| formula | symmetry | method | remark | result |
|---|---|---|---|---|
| Sc₄SiC₂S | P6̄m2, No. 187 | r2SCAN | - | mean net atomic charge of Sc from Bader analysis 1.73 e; mean net atomic charge of Si from Bader analysis -1.18 e; mean net atomic charge of C from Bader analysis -2.18 e; mean net atomic charge of S from Bader analysis -1.38 e |
| ScPdSn | P-62c | r2SCAN | - | mean net atomic charge of Sc from Bader analysis 1.58 e; mean net atomic charge of Pd from Bader analysis -1.33 e; mean net atomic charge of Sn from Bader analysis -0.25 e |
| Au₄PtIr₃La₈ | R3̄m, No. 166 | r2SCAN | - | lanthanum 5d occupation number per atom 2.1; EF-referenced center of mass of the occupied La 5d partial DOS -2.63 eV; lanthanum 4f occupation number per atom 0.2; EF-referenced center of mass of the occupied La 4f partial DOS -2.33 eV; iridium 5d occupation number per atom 8.1; EF-referenced center of mass of the occupied Ir 5d partial DOS -2.54 eV |
| Ni₄ScSi | Cmmm, No. 65 | r2SCAN | metallic, and in good metals electrons carry most of the heat | Wiedemann–Franz electronic thermal conductivity at 300 K 48 W m-1 K-1; B/G 2.13; longitudinal sound velocity vL 6.62 km/s; shear wave velocity 3.56 km/s; average speed of sound 3.97 km/s; characteristic Debye temperature Θ 510 K; minimum phonon thermal conductivity 1.4 W m-1 K-1 |
| In₂Pd₂Sc | R3̄m, No. 166 | r2SCAN | - | modulus of the palladium nuclear quadrupole coupling e²Qq/h 37.2 MHz; highest-frequency Pd NQR line 11.1 MHz; principal component of the electric field gradient at the indium site -1.63 ×10²¹ V/m²; EFG asymmetry (In) 0.00; modulus of the indium nuclear quadrupole coupling e²Qq/h 30.5 MHz; highest-frequency In NQR line 5.08 MHz |
| C₈H₈FNO₂ | P2₁/c, No. 14 | r2SCAN+rVV10 | - | energy separation ΔE to the next valence band 0.00 eV |
| Ga₂Gd₄O₉ | P2₁/c, No. 14 | r2SCAN | - | calculated energy gap 4.13 eV |
| Cr₂Li₆O₇ | P1̄, No. 2 | r2SCAN+U | - | mean net atomic charge of Li from Bader analysis 0.89 e; mean net atomic charge of Cr from Bader analysis 2.05 e; mean net atomic charge of O from Bader analysis -1.35 e |
| Ta5Ir4Pd | P4/mmm | r2SCAN | - | mean net atomic charge of Ta from Bader analysis 1.22 e; mean net atomic charge of Ir from Bader analysis -1.29 e; mean net atomic charge of Pd from Bader analysis -0.95 e |
| HfNiRhPd | Pmmm | r2SCAN | - | mean net atomic charge of Hf from Bader analysis 1.75 e; mean net atomic charge of Ni from Bader analysis -0.23 e; mean net atomic charge of Rh from Bader analysis -0.79 e; mean net atomic charge of Pd from Bader analysis -0.72 e |
| MnKHP₃O₁₀ | C2/c, No. 15 | r2SCAN+U | - | atomic volume 13.6 Å³/atom |
| SrIn2As2O7 | R32 | r2SCAN | - | enthalpy of formation -1.77 eV per atom |